LDA predicts that HfTiN2 in P-6m2 (at the lattice parameters of HfZrN2) (remark: doubtful) has an average Fermi velocity of 3.539 10⁵ m/s. PBEsol predicts that MgZn2O3 in P3m1 has a heat of formation of -1.90 eV/atom.